Within ωB97M-V//ωB97X-D3(BJ), the gas-phase dissociation Ta(SH)3⁻ (rearranged) → Ta(SH)2 + SH⁻ (remark: not checked against measurements; a ground state's spin is unsure) is found to have a dissociation energy at 0 K of 4.83 eV.